PET-OMat-S (machine-learned potential) predicts that Mn8B3C (space group P422) (remark: doubtful: the cell and its end members may not have kept one structure) has a Mn<sub>2</sub>B–Mn<sub>2</sub>C mixing energy (I4/mcm endmembers as reference) of 15.66 meV atom⁻¹.